Computed values

the (40-43) TB in WC-type TaN was studied in DFT-r2SCAN (remark: not checked against measurements; a lower structure may exist), where its W_sep referenced to bulk-cut surfaces after relaxation equals 3.69 J/m2. Within DFT-r2SCAN, a Σ33 (554) symmetric [1-10] tilt grain boundary in fcc copper (remark: not checked against measurements; may depend on the cell's size) is found to have a W_sep referenced to bulk-cut surfaces after relaxation of 2.78 J/m2.